DFT results

LiLuNiSi (space group F$\bar{4}$3m, No. 216) | r2SCAN meta-GGA | formation energy from the elements: -0.6 eV atom⁻¹
Fe$_{4}$Ni$_{2}$InGa (space group P$\bar{4}$m2, No. 115) | MS-B86bl (remark: doubtful: it includes the strain energy of another functional's geometry) | formation energy from the elements: -0.1 eV atom⁻¹
Ti$_{2}$PtAl$_{3}$ (space group Cmmm, No. 65) | BLYP (remark: doubtful: it includes the strain energy of another functional's geometry) | formation energy from the elements: -0.7 eV atom⁻¹
AgTmSe$_{2}$ (space group R$\bar{3}$m, No. 166) | DFT (PBEsol) | formation energy from the elements: -1.0 eV atom⁻¹
In$_{2}$BiSe (space group Imma, No. 74) | r2SCAN meta-GGA | formation energy from the elements: -0.2 eV atom⁻¹
CuAgNi$_{2}$Al$_{2}$ (space group Amm2, No. 38) | DFT (PBEsol) | formation energy from the elements: -0.3 eV atom⁻¹
TaHg$_{3}$ (space group P$\bar{6}$m2, No. 187) | HSE06 hybrid DFT | formation energy from the elements: 0.3 eV atom⁻¹
PdAgZnTl (space group F-43m) | PET-OMat-S (machine-learned potential) | formation energy from the elements: -0.1 eV atom⁻¹
YHfZr$_{6}$Cu$_{4}$ (space group I4mm, No. 107) | HSE06 hybrid DFT | formation energy from the elements: -0.1 eV atom⁻¹
InB$_{3}$N$_{2}$P$_{2}$ (space group Pm, No. 6) | PET-MAD-S 1.6 (machine-learned potential) | formation energy from the elements: -0.3 eV atom⁻¹
Cr$_{3}$Al$_{2}$B$_{2}$ (space group Cmmm, No. 65) | r2SCAN meta-GGA (remark: not the ground state; doubtful: it includes the strain energy of another functional's geometry) | formation energy from the elements: -0.3 eV atom⁻¹
AlGa$_{2}$ (space group I4/mmm, No. 139) | r2SCAN meta-GGA | formation energy from the elements: 0.1 eV atom⁻¹
SrCuSe$_{2}$ (space group P4/mmm, No. 123) | TPSS (remark: doubtful: it includes the strain energy of another functional's geometry) | formation energy from the elements: -1.0 eV atom⁻¹
Al$_{4}$SiO$_{8}$ (space group C2/m, No. 12) | DFT (PBEsol) | formation energy from the elements: -3.0 eV atom⁻¹
Co$_{5}$Au (space group Cmmm, No. 65) | r2SCAN meta-GGA | formation energy from the elements: 0.1 eV atom⁻¹
calcium disulphide (space group Pa$\bar{3}$, No. 205) | rev-vdW-DF2 | formation energy from the elements: -1.5 eV atom⁻¹
InAl$_{2}$GaAs$_{2}$Bi$_{2}$ (space group Cm, No. 8) | PET-MAD-S 1.6 (machine-learned potential) | formation energy from the elements: -0.2 eV atom⁻¹
HfVSe$_{3}$Te (space group Pm, No. 6), moments aligned ferromagnetically | r²SCAN+D3(BJ) (remark: doubtful: it includes the strain energy of another functional's geometry) | formation energy from the elements: -1.0 eV atom⁻¹
MoSnS$_{4}$ (space group Pmmn, No. 59) | MACE-MPA-0 (machine-learned potential) (remark: doubtful: it includes the strain energy of another functional's geometry) | formation energy from the elements: -0.3 eV atom⁻¹
NaPdSb (space group P63/mmc) | MS1 (remark: doubtful: it includes the strain energy of another functional's geometry) | formation energy from the elements: -0.4 eV atom⁻¹
BaSrZrS4 (space group P21/m) | DFT (PBEsol) | formation energy from the elements: -1.9 eV atom⁻¹
Ti$_{2}$Nb$_{2}$IrCu (space group P4/mmm, No. 123) | DFT (PBEsol) | formation energy from the elements: -0.2 eV atom⁻¹
CaAuZn$_{2}$Ge (space group I4mm, No. 107) | TM | formation energy from the elements: -0.4 eV atom⁻¹
Y$_{3}$Pt$_{3}$Sn (space group Cmcm, No. 63) | HSE06 hybrid DFT (remark: doubtful: it includes the strain energy of another functional's geometry) | formation energy from the elements: -1.2 eV atom⁻¹